Calculations on HRhS2 in No. 31 (+2% biaxial strain in the (010) plane) with rVV10 yield a computed lowest direct bandgap of 0.428 eV.
Calculations on MoS3SeW in No. 156 (+1.2% uniaxial strain along [0001]) with r²SCAN+D3(BJ) yield a lowest optical phonon frequency at Γ (imaginary shown as negative) of 26.28 cm⁻¹.
With PBEsol, we obtain for zinc-blende beryllium monosulfide in No. 216 an arithmetic mean of the Voigt and Reuss shear moduli of 66.08 GPa, an isotropic Young's modulus in the Voigt–Reuss–Hill (VRH) scheme of 161.5 GPa, an elastic constant C11 of 159.8 GPa, an elastic constant C12 of 65.48 GPa and an elastic constant C44 of 82.81 GPa.
Calculations on LaNiO2 in P4/mmm (-3% biaxial strain in the (100) plane) with HSE06 yield a computed bandgap energy of 0.00 eV.